Simulation summary

- CuTh2Nb3O12 in C2/c: r²SCAN bulk modulus B0 107 GPa
- ScHf2Ti6N9 in P-31m: r²SCAN bulk modulus B0 273 GPa